BaGa$_{2}$Te$_{2}$Se$_{2}$ in Cccm
functional: hybrid DFT (HSE06)
calculated bandgap energy: 1.8 eV

Hf$_{5}$CN$_{4}$ in R$\bar{3}$m, selenium interstitial defect (Se$_{i}$)
functional: DFT (r2SCAN)
remark: with one C atom pushed out of its site
volume change on inserting one Se atom: 24.4 Å3